First-principles data

r2SCAN meta-GGA run on cubic Co6Fe2H (#225) finished: strain at the best simple match to hexagonal BN(0001) that keeps its symmetry = 0.70 %